LAK on r2SCAN geometries gives an O atom (bonded to 1 In, 1 Ga and 1 Zn; 3.43 Å from the defect) at an O vacancy (charge +2; the missing O was bonded to 1 In and 2 Ga; nearest metals Ga at 2.6 Å, In at 2.6 Å, Ga at 2.8 Å, Ga at 3.0 Å and Ga at 3.2 Å) in amorphous In-Ga-Zn oxide (In:Ga:Zn = 1:4:1) (remark: such values missed their lab check; a learned potential made the glass) a ¹⁷O QCC (C_Q) of 4.91 MHz.
r²SCAN predicts that an O atom (bonded to 2 In and 2 Zn; 2.81 Å from the defect) at interstitial H (charge +1; as a hydroxyl; nearest metals Ga at 2.4 Å, Zn at 2.4 Å, Zn at 2.7 Å, In at 3.0 Å and In at 3.2 Å) in amorphous indium gallium zinc oxide with an atomic ratio of In:Ga:Zn = 3:1:1 (remark: such values missed their lab check; a learned potential made the glass) has a ¹⁷O QCC (C_Q) of 1.93 MHz and an asymmetry parameter η of the electric field gradient tensor of 0.72.